Computed values

Formula & Case & Method & Remark & Distance from the projectile to its nearest atom (at 0.8 fs) [Å] & Distance from the projectile to its nearest atom (at 5 fs) [Å] & Distance from the projectile to its nearest atom (at 9.3 fs) [Å] & Distance from the projectile to its nearest atom (at 13.5 fs) [Å] & Distance from the projectile to its nearest atom (at 17.7 fs) [Å] & Distance from the projectile to its nearest atom (at 21.9 fs) [Å] \\
\hline
Cl-Si(100)(2×1) with one Si-Cl bond on each dimer atom & one impact of a neutral 25 eV Ne atom, incident along the normal, on a line that passes 1.91 Å from Si 1.2 Å below the top and 0.14 Å from Si 2.5 Å below the top, slab at 0 K, depths below the host's highest atom, negative above it & r2SCAN molecular dynamics & one trajectory, not a mean & 3.23 & 2.89 & 2.66 & 2.60 & 2.69 & 2.66 \\